Task: estimate the DFT (LDA) result for K2CdGeSeS3 in Cm, No. 8 (remark: doubtful: it includes the strain energy of another functional's geometry).
Answer: alloy formation enthalpy from the I-42m parent compounds K2CdGeSe4 and K2CdGeS4 4.201 meV/atom